Computed values

formula	symmetry	functional	μ_0M_s [T]	degree of spin polarisation at the Fermi energy [%]
CoPtAsO6	P-31c	r²SCAN+U	0.50	-96